Simulation summary

A (110) film of Pd8ZnIn2 (about 12 Å thick (on the ordered crystal's own axes), with Hg for the outermost In) was studied in DFT-PBEsol, where its mean nearest-neighbor separation equals 2.658 angstrom, its height difference Δz between the highest and lowest atoms equals 10.87 angstrom and its substituent–host NN distance in the slab equals 2.739 angstrom. The (010) surface plane of Pd3Au4Cu [C2/m, no. 12] (thickness t = 6.0 Å) was studied in DFT-HSE06 (remark: doubtful), where its density of states within about 0.2 eV of the Fermi energy equals 0.341 states/eV per atom. Within r²SCAN+SOC, a neutral vacant Te site (Va_{Te}) (site 3 of 4) in AuSn3Te4 [R3m, no. 160] (32-site supercell, all Δμ = 0 relative to the elemental phases) (remark: doubtful: it includes the strain energy of another functional's geometry) is found to have a formation energy E_f of 1.32 eV. Within DFT-r2SCAN, the (110) surface plane of chalcopyrite CuBSe2 (thickness t = 3.7 Å) is found to have an electron affinity of 3.68 eV. Within DFT-PBEsol, the (100) surface of CePtSi [I41md] (6.1 Å film) is found to have a specific surface energy of 1.66 J/m². Within DFT-PBEsol, the (100) surface plane of Cs2PtHgBr6 [I4/mmm, no. 139] (thickness t = 11.7 Å) is found to have a VBM depth below vacuum of 5.55 eV. Within DFT-PBEsol, the (10-10) surface plane of Hf3Zr3GaSb2 [P-62m, no. 189] (thickness t = 6.5 Å) is found to have a density of states within about 0.2 eV of the Fermi energy of 1.295 states/eV per atom. Within DFT-HSE06, the (010) surface plane of Y6C2NTe3 [C2/m, no. 12] (thickness t = 5.6 Å) is found to have a calculated energy band gap of 0.00 eV. Zr incorporated on the Ta sublattice (Zr_{Ta}) in TaWN [P4/nmm, no. 129] (site fraction 1/8) was studied in DFT (LDA) (remark: doubtful: it includes the strain energy of another functional's geometry), where its substitutional energy equals -1.25 eV. Within DFT-PBEsol, ScAlV2O8 [I-4m2] is found to have a volume of 10.9 Å^3/atom. Within r²SCAN+rVV10, a neutral Sc-on-As antisite in SrScAs [P4/nmm] (48-atom cell) is found to have a density of states within about 0.4 eV of the Fermi energy of 0.871 states/eV per atom. Within DFT-HSE06, Ta2CoAl3 [P6_3/mmc, no. 194] is found to have a calculated energy band gap of 0.00 eV.